DFT results

Crystal & Space group & Case & Method & Volume [Å³/atom] \\
\hline
monoclinic Nb₂Ta₂Ti₂C₃ & C2/m & ε_biax = +1.5% in the (001) plane & rev-vdW-DF2 & 13.9 \\